DFT results

compound & system & functional & remark & result \\
\hline
amorphous oxide of In and Ga in the atomic ratio 1:5 & Ga atom (bonded to 4 O; 2.97 Å from the defect) at an O vacancy (charge 0; the missing O was bonded to 1 In and 3 Ga; nearest metals Ga at 1.3 Å, In at 2.2 Å, Ga at 2.4 Å, Ga at 3.0 Å and In at 3.5 Å) & r²SCAN & not checked against measurements; a learned potential made the glass; with the core hole its sign may differ & Ga 1s binding energy shift without final-state effects, relative to the Ga average in the defect-free film 0.42 eV; initial-state Ga 1s core-level binding energy shift relative to the same atom in the defect-free structure -0.07 eV \\
amorphous In-Ga-Zn oxide (In:Ga:Zn = 3:1:1) & Ga atom (bonded to 4 O; 3.86 Å from the defect) at interstitial H (charge -1; as H on metal; nearest metals Zn at 1.7 Å, In at 1.9 Å, In at 3.0 Å, In at 3.3 Å and Ga at 3.4 Å) & r²SCAN & not checked against measurements; a learned potential made the glass; usually not the lowest form at this charge; without the cell's charged background, about 0.2 eV higher per unit of positive charge; with the core hole its sign may differ & Ga 1s binding energy shift without final-state effects, relative to the Ga average in the defect-free film -0.06 eV; initial-state Ga 1s core-level binding energy shift relative to the same atom in the defect-free structure -0.15 eV \\
non-crystalline In–Ga–Zn oxide with [In]:[Ga]:[Zn] = 2:3:1 & Ga atom (bonded to 6 O; to 5 O without the defect; 2.44 Å from the defect) at interstitial H (charge -1; as a hydroxyl; nearest metals Ga at 2.3 Å, Ga at 2.4 Å, Ga at 2.5 Å, In at 2.5 Å and In at 2.8 Å) & r²SCAN & not checked against measurements; a learned potential made the glass; it may ionize in a larger cell; metals trap two of the electrons, and in HSE06 such forms are almost never as stable as charge +1; without the cell's charged background, about 0.2 eV higher per unit of positive charge; with the core hole its sign may differ & Ga 1s binding energy shift without final-state effects, relative to the Ga average in the defect-free film -0.69 eV; initial-state Ga 1s core-level binding energy shift relative to the same atom in the defect-free structure -0.24 eV \\
InGaZnO$_4$ quenched into the amorphous state at 270 K ps⁻¹ & Ga atom (neighbours O at 1.90, 1.92, 1.94, 1.97 and 2.02 Å; nearest metal Ga at 2.83 Å), defect-free, quenched sample 6 & r²SCAN & not checked against measurements; a learned potential made the glass & Ga 1s binding energy shift without final-state effects, relative to the Ga average in the defect-free film 0.18 eV \\
amorphous In-Ga-Zn oxide (In:Ga:Zn = 1:3:2) & Ga atom (bonded to 4 O; 3.85 Å from the defect) at an O vacancy holding one H (charge -1; as H on metal; the missing O was bonded to 2 Ga and 1 Zn; nearest metals Zn at 1.2 Å, Ga at 1.8 Å, Ga at 2.2 Å, Zn at 3.1 Å and Zn at 3.6 Å) & r²SCAN & not checked against measurements; a learned potential made the glass; metals trap two of the electrons, and in HSE06 such forms are almost never as stable as charge +1; includes a lasting rearrangement of the glass; without the cell's charged background, about 0.2 eV higher per unit of positive charge; with the core hole its sign may differ & Ga 1s binding energy shift without final-state effects, relative to the Ga average in the defect-free film -0.19 eV; initial-state Ga 1s core-level binding energy shift relative to the same atom in the defect-free structure -0.18 eV \\
amorphous form of Ga$_2$O$_3$ & Ga atom (bonded to 5 O; 3.44 Å from the defect) at interstitial H (charge -1; as H on metal; nearest metals Ga at 1.5 Å, Ga at 2.9 Å, Ga at 2.9 Å, Ga at 3.0 Å and Ga at 3.0 Å) & r²SCAN & not checked against measurements; a learned potential made the glass; usually not the lowest form at this charge; includes a lasting rearrangement of the glass; without the cell's charged background, about 0.2 eV higher per unit of positive charge; with the core hole its sign may differ & Ga 1s binding energy shift without final-state effects, relative to the Ga average in the defect-free film 0.32 eV; initial-state Ga 1s core-level binding energy shift relative to the same atom in the defect-free structure 0.23 eV \\
non-crystalline In–Ga–Zn oxide with [In]:[Ga]:[Zn] = 1:4:1 & Ga atom (bonded to 5 O; 3.71 Å from the defect) at an O vacancy holding one H (charge +1; as H on metal; the missing O was bonded to 1 In and 2 Ga; nearest metals Ga at 1.9 Å, In at 2.5 Å, Ga at 2.9 Å, Ga at 2.9 Å and Ga at 3.3 Å) & r²SCAN & not checked against measurements; a learned potential made the glass; without the cell's charged background, about 0.2 eV higher per unit of positive charge; with the core hole its sign may differ & Ga 1s binding energy shift without final-state effects, relative to the Ga average in the defect-free film -0.24 eV; initial-state Ga 1s core-level binding energy shift relative to the same atom in the defect-free structure 0.14 eV \\
amorphous oxide of In and Ga in the atomic ratio 2:1 & Ga atom (bonded to 4 O; 1.77 Å from the defect) at an O vacancy (charge +2; the missing O was bonded to 2 In and 1 Ga; nearest metals Ga at 1.8 Å, In at 2.5 Å, In at 2.6 Å, In at 2.9 Å and In at 3.4 Å) & r²SCAN & not checked against measurements; a learned potential made the glass; includes a lasting rearrangement of the glass; without the cell's charged background, about 0.2 eV higher per unit of positive charge; with the core hole its sign may differ & Ga 1s binding energy shift without final-state effects, relative to the Ga average in the defect-free film 0.43 eV; initial-state Ga 1s core-level binding energy shift relative to the same atom in the defect-free structure 0.35 eV \\